With r²SCAN, we obtain for LiMgBO3 [C2/c] a density of 2.64 g/cm³, an energy above competing phases of -8 meV/atom and a cohesive energy of 5.71 eV/atom.
Calculations on dolomite-type BaTi(BO3)2 [R-3] with r²SCAN yield a density of 4.18 g/cm³, an energy above competing phases of -8 meV/atom and a cohesive energy of 6.67 eV/atom.
Calculations on HgIn2Te4 [C2/m] with r2SCAN+rVV10 yield a density of 6.42 g/cm³, an energy above competing phases of 57 meV/atom and a cohesive energy of 2.61 eV/atom. Measurements on HgIn2Te4 (phase not stated) find a density of 6.3 g/cm³ (defect chalcopyrite structure uncertain).
Calculations on EuBaCs₂I₆ [R3, No. 146] with GGA-PBE yield a formation energy of -1.66 eV per atom.